Computed values

Task: estimate the DFT (PBEsol) result for atomic oxygen adsorbed on the (110) surface of AlNi (Pm-3m) ((5 4 -1) vicinal slab (unreconstructed, steps ∥ [1-11], terrace width 10.5 Å), mid-terrace O, one O per 9.9 Å step length, bonds: 2×Al (terrace), 1×Ni (terrace)) (remark: converged only to about 0.04 eV).
Answer: change in the work function from the clean surface's (the lower of its 2 distinct values) 0.05 eV and change in the work function from the clean surface's (the higher of its 2 distinct values) 0.06 eV